Simulation summary

| crystal | space group | system | method | remark | γ_surf [J/m^2] |
|---|---|---|---|---|---|
| ScHfSn | P4/nmm | (100) surface, 8.4 Å film | HSE06 | doubtful: it includes the strain energy of another functional's geometry | 1.66 |